Simulation summary

HSE06+rVV10 on r²SCAN+rVV10 geometries predicts that In adatom on freestanding h-BN monolayer with a B vacancy, biaxially stretched by 2% (remark: the same calculation in r2SCAN+rVV10 missed its lab check) has an energy relative to an adatom on the pristine sheet (at its deepest site) of -6.04 eV and an energy relative to an adatom on the pristine sheet (at the transition state for passing through) of -5.40 eV.

HSE06-D3(BJ) on r²SCAN+rVV10 geometries gives a free-standing graphene sheet with one C atom on it and a V6 pore (one missing hexagon) whose 6 edge atoms are replaced by N (remark: barely checked against measurements) an energy relative to an adatom on the pristine sheet (at its deepest site) of -3.06 eV.

RPBE on r²SCAN+rVV10 geometries predicts that a single Y adatom on suspended single-layer 1H-MoS2 in which one vertical S pair is replaced by O (remark: the same calculation in r2SCAN+rVV10 missed its lab check) has an energy relative to an adatom on the pristine sheet (at its deepest site) of -1.17 eV.